Simulation summary

## polar orthorhombic ZrO2 (space group 29) with cation-site Y at 6.25% and compensating O vacancies on 1.56% of the O sublattice, stress-free, one quasi-random Zr30Y2O63 cell
r2SCAN+rVV10 results
remark: not checked against measurements
bulk modulus K (VRH): 207 GPa
GH: 100 GPa